Calculated properties

Within HSE06 ΔSCF on r2SCAN+rVV10 geometries, an Al atom (in CH4AlO; bonded to O and C, and to 2 O of the surface) of the adsorbed product of the step O-AlMe2* + H2O → O-AlMe(OH)* + CH4 (earlier: AlMe3 monomer binds at O-H and loses Me as CH4) on hydroxylated α-Al2O3(0001), with 15.3 bridging OH per nm² (coverage 0.73 per nm²) (remark: its lab check passed, but had no case like this; the product may have lower forms) is found to have a core-level Al 2p3/2 binding-energy shift (relative to the substrate's own line) of -0.15 eV.

A surface Al atom (bonded to 6 Ru and 3 Al, and to In of the adsorbate; 0.2 Å below the adsorbate-free surface's top heavy atom) beside intact adsorbed InMe3 on clean RuAl(110) surface (coverage 1.00 per nm²) was studied in r2SCAN ΔSCF on r2SCAN+rVV10 geometries (remark: its lab check passed, but had no case like this; at best metastable, as a reacted form is lower), where its core-level Al 2p3/2 binding-energy shift (relative to the substrate's own line) equals -0.07 eV, its initial-state part of the Al 2p3/2 shift (relative to the substrate's own line) equals 0.10 eV and its final-state (screening) part of the Al 2p3/2 shift (relative to the substrate's own line) equals -0.17 eV.